First-principles data

Crystal  System  Method  Remark  Shortest distance from the molecule's F to the surface's Ti [Å]  Mo height of the precursor above the pristine layer's top heavy atom [Å]  net QTAIM (Bader) charge of the adsorbed species [e]
bare TiN(100)  MoF6 adsorbed on a full inhibitor layer of 3-hexyne (bound by hexyne → C6H9* + ½ H2; 2.8 per nm²), 1.78 nm² cell  r2SCAN+rVV10  its electronic state is in doubt  1.97  -1.7  -1.68